First-principles data

formula  space group  functional  remark  electron band mass [m0]
monoclinic MgHgZnSe3  Cm, no. 8  HISS  -  0.15
K2Au2I3Cl  Cm  hybrid DFT (HSE06)  -  0.53
trigonal CdSiTeO6  P312, no. 149  LAK  -  0.33
tetragonal RbNa2BN2  I4/mmm, no. 139  DFT (LDA)  -  0.38
tetragonal Ba3STe2  I4/mmm, no. 139  MVS  doubtful  0.40
CdMg4S2Te3  Cm  DFT (PBEsol)  -  0.18
trigonal MnPd2O6  P-31m, no. 162  r2SCAN+rVV10  -  0.74
PbV2O6  P-31m  DFT (PBEsol)  doubtful: the gap is so narrow that the bands may be inverted  1.87
rhombohedral ordered MgS0.8Se0.2  R3m, no. 160  hybrid DFT (HSE06)  -  0.25
rhombohedral SrSnSe2  R-3m, no. 166  DFT (r2SCAN)  -  0.24
rhombohedral InC3O6H3  R3m, no. 160  DFT (LDA)  -  0.58
trigonal InGeO3  P-31m, no. 162  DFT (LDA)  -  0.24
In3GaAl3As7  R3m  DFT (r2SCAN)  -  0.08
rhombohedral K2PbGeBr6  R3, no. 146  PBEsol+D3  -  0.81
tetragonal Sr3Sc2O5S  P4/mmm, no. 123  DFT (PBEsol)  -  0.62
monoclinic InAl2AsPSb  C2, no. 5  N12  -  0.11
monoclinic ordered KTe0.5Se1.5  Cc, no. 9  DFT (r2SCAN)  doubtful: it relaxed to a cell whose proportions differ from the given one's by over 8%  1.09
rhombohedral LaAl4AgS8  R3m, no. 160  MVS  -  0.41
Pb2In2O5  P4/mmm  DFT (LDA)  doubtful  0.46
triclinic BeInAlSeS3  P1, no. 1  DFT (r2SCAN)  -  0.27
orthorhombic Rb2Li2HfSe4  C222, no. 21  DFT (PBEsol)  doubtful: two programs disagree under PBEsol  0.97
monoclinic ordered Mo0.75W0.25O3  Pm, no. 6  MVS  -  0.47
tetragonal NaHgPS4  I-4, no. 82  DFT (r2SCAN)  -  0.49
cubic Rb3InH6  Fm-3m, no. 225  LDA (VWN)  -  0.32
monoclinic K2CdSiS4  C2, no. 5  hybrid DFT (HSE06)  -  0.35
B5P2AsSb2  R3m  DFT (LDA)  -  0.35
trigonal GeInSbSe  P3m1, no. 156  r2SCAN+rVV10  doubtful  0.13
Cs2Na2HfTe4  C222  HISS  -  1.02
rhombohedral CaGeIn4O8  R3m, no. 160  DFT (r2SCAN)  -  1.32
LiMgAgTe2  I-4m2  TASK  -  0.22
SnGe2Si6C  Cm  hybrid DFT (HSE06)  -  0.27
AsSe4SF  P1  r2SCAN+D3(BJ)  -  0.76